We ran r²SCAN+SOC on InPtPdCa2 (C2, no. 5) (remark: doubtful: it includes the strain energy of another functional's geometry) and found that its energy relative to the composition-weighted average of Ca2Pt2In and Ca2Pd2In in their C2/c forms is -2.866 meV atom⁻¹.